At the PBE level, the (010) surface plane of AsIn3PSb (space group No. 44) (film thickness 6.5 Å) shows an ionisation energy of 4.70 eV.
At the PBEsol level, the (100) surface of GaAl4As5 (space group I-4) (9.0 Å film) shows an ionisation energy of 4.93 eV.